Within HSE06 hybrid DFT, Mo8Cr [I4/mmm] is found to have a formation energy of 0.15 eV per atom. Nickel replacing chromium (site 1 of 2) in MoCrC2 [P-3m1] (site fraction 1/8) was studied in GGA-PBEsol, where its density of states within about 0.4 eV of the Fermi level equals 0.510 states/eV per atom. Within GGA-PBEsol, Sc2AlNbO7 [Cm] (remark: without LO-TO splitting) is found to have a highest zone-center phonon of 959 cm⁻¹. Mercury replacing thallium (9-fold site) in GdTl9Te6 [I4/m] (site fraction 1/18) was studied in r2SCAN meta-GGA (remark: doubtful), where its net spin moment of the cell equals 13.97 μB and its largest spin moment on one atom equals 7.063 μB. Within revM06, ThPbI5Br [Cc] (remark: doubtful: it includes the strain energy of another functional's geometry) is found to have an energy of mixing from ThPbI6 and ThPbBr6 in the P-31c structure of 3.167 meV/atom. Tin replacing gallium in GaAl3N3P [Cm] (site fraction 1/4) was studied in mBEEF (remark: doubtful: it includes the strain energy of another functional's geometry), where its substitution energy equals 1.36 eV. Within r2SCAN meta-GGA, pyrite-type FeTe2 (0 0 1) [Pa-3] (15.4 Å slab) is found to have a theoretical band gap of 0.38 eV. In experiments on bulk FeTe2 (Pnnm), the band gap is 0.92 eV (thermal gap). Phosphorus replacing selenium (site 5 of 5) in Hg6SSe5 [P1] (site fraction 1/10) was studied in r²SCAN+SOC (remark: doubtful: it includes the strain energy of another functional's geometry), where its substitution energy equals 1.23 eV. In2Te3 [R-3c] was studied in HSEsol, where its theoretical band gap equals 0.00 eV. In experiments on In2Te3 (high-temperature, sphalerite, F-43m), the band gap is 1.04 eV (298 K). The (010) surface of Ba2Cu2HfS5 [C2/m] (7.8 Å film) was studied in vdW-DF-C09, where its ionization energy equals 4.02 eV. Within DFT-LDA, antimony replacing sulfur (site 5 of 5) in Cd4Zn2S5Te [P1] (site fraction 1/10) (remark: doubtful) is found to have a net spin moment of the cell of 0.330 μB and a largest spin moment on one atom of 0.147 μB. Within r2SCAN meta-GGA, a neutral lead vacancy (site 3 of 3) in Pb3SnS4 [P21/m] (32 atoms per supercell) is found to have a net spin moment of the cell of 0.000 μB and a largest spin moment on one atom of 0.000 μB.